Calculated properties

Task: estimate the ωB97M-V//ωB97X-D3(BJ) result for gaseous SiOCl (name: chlorooxosilicon).
Answer: Si 3s AO contribution to the ionized MO (vertical ionization) 34 %, O 2p AO contribution to the ionized MO (vertical ionization) 25 %, Cl 3p AO contribution to the ionized MO (vertical ionization) 18 %, Si 3p AO contribution to the ionized MO (vertical ionization) 18 %, fraction of the orbital vacated by vertical ionization not spanned by the occupied free-atom shells 5 % and rms radius of the hole orbital for vertical ionization 1.7 Å

Q: What does ωB97M-V//ωB97X-D3(BJ) give for gaseous SiCl(OEt) (name: chloro(ethoxo)silicon)?
A: The Si 3s AO contribution to the ionized MO (vertical ionization) is 39 %, the Si 3p AO contribution to the ionized MO (vertical ionization) is 26 %, the Cl 3p AO contribution to the ionized MO (vertical ionization) is 24 % and the rms radius of the hole orbital for vertical ionization is 1.8 Å.